Simulation summary

Crystal & Space group & System & Method & Remark & Result \\
\hline
gas-phase dissociative ionization e⁻ + MoCp(OH)2 → Mo(OH)2⁺ + Cp + 2 e⁻ & - & - & r²SCAN-D4//ωB97X-D3(BJ) & not checked against measurements; a ground state's spin is unsure & minimum energy thermochemically required for the reaction at 0 K 10.33 eV \\
AlMe2Cl adsorbed on Ge(100)-(2×1), with one OH and one H on each dimer, and every OH on the same side of the row & - & coverage 0.78 per nm², intact & r²SCAN+rVV10 & not checked against measurements & binding energy relative to ½ (Me2AlCl)2 in the gas phase (negative = more stable than the free molecule) -1.20 eV \\
amorphous HfO$_2$ with 6.7×10¹⁴ OH/cm² & - & (2,4-dimethylpentadienyl)(ethylcyclopentadienyl)ruthenium adsorbed, 1.19 nm² cell & transition-state theory on r²SCAN+rVV10 & not checked against measurements; one patch of a glass that a learned potential made & Arrhenius activation energy for molecular desorption (250 °C) 1.30 eV; log10 of the desorption prefactor of the molecularly adsorbed species in s⁻¹ at 250 °C 18.0; log10[k$_{des}$,mol (s⁻¹)] at 150 °C 2.5; log10[k$_{des}$,mol (s⁻¹)] at 250 °C 5.5; log10[k$_{des}$,mol (s⁻¹)] at 350 °C 7.5; log10[k$_{des}$,mol (s⁻¹)] at 450 °C 8.9 \\
hydrogen-transfer step NH$_3$* + Me-amd* → NH$_2$* + HMe-amd* over Ru(0001) & - & HMe-amd: N,N'-dimethylacetamidine, Me-amd: N,N'-dimethylacetamidinate & harmonic transition-state theory on optB88-vdW//rev-vdW-DF2 & the same calculation in rev-vdW-DF2 missed its lab check on barriers & log10 of the site-normalized forward rate constant in s⁻¹ at unit coverages, 200 °C 3.6; log10 of the site-normalized forward rate constant in s⁻¹ at unit coverages, 300 °C 4.8; log10 of the site-normalized forward rate constant in s⁻¹ at unit coverages, 400 °C 5.6; log10(k$_{rev}$/s⁻¹) at 300 °C, per site at unit coverages 9.0 \\
layer of adsorbed N(CH$_3$)$_3$ on aluminum-terminated RuAl (100) & - & 1.07 nm² cell & rev-vdW-DF2 & not checked against measurements & mean adsorption energy per adsorbate at 0.9 per nm² (negative values mean binding) -0.99 eV; mean adsorption energy per adsorbate at 1.9 per nm² (negative values mean binding) -0.94 eV; mean adsorption energy per adsorbate at 2.8 per nm² (negative values mean binding) -0.90 eV \\
quartz (SiO$_2$) & P3$_2$21, #154 & substitutional Bi on the Si site, in its lowest form at each charge & HSE06 & not checked against measurements & ΔV$_{rel}$ (q = +1, E$_F$ = E$_V$) 3.8 Å^3; relaxation volume ΔV$_{rel}$ of the +1 charge state, Fermi energy at the conduction band edge 20.7 Å^3; strain derivative of the defect formation energy, dE_f/dε, for biaxial tension in the (001) plane, q = +1, E$_F$ at the VBM -8 meV/%; strain derivative of the defect formation energy for uniaxial stress along [100] (tensile strain positive), charge state +1, E$_F$ at the VBM, minimum over defect orientations -16 meV/%; max ∂E$_{form}$/∂ε for [100] uniaxial stress, tension positive, maximum taken over orientations, charge state q = +1, ε$_F$ = VBM 19 meV/% \\
the reaction BH2OH* → BHOH* + H* on W(110) & - & - & harmonic transition-state theory on rev-vdW-DF2 & this method missed its lab check on barriers & decadic logarithm of the forward rate coefficient in s⁻¹ at 200 °C 10.9; decadic logarithm of the forward rate coefficient in s⁻¹ at 300 °C 11.4; decadic logarithm of the forward rate coefficient in s⁻¹ at 400 °C 11.8; log10(k$_{rev}$/s⁻¹) at 300 °C, per site at unit coverages 8.7; log10 of the reactive sticking coefficient at 300 °C 0.0 \\
gas-phase reaction ZnCl(OiPr) → ZnCl(OH) + propene & - & - & transition-state theory on ωB97M-V//PBE0-D3(BJ) & not checked against measurements & log10 k∞ (s⁻¹) at 200 °C -13.7; log10 k∞ (s⁻¹) at 300 °C -8.8; log10 k∞ (s⁻¹) at 400 °C -5.4 \\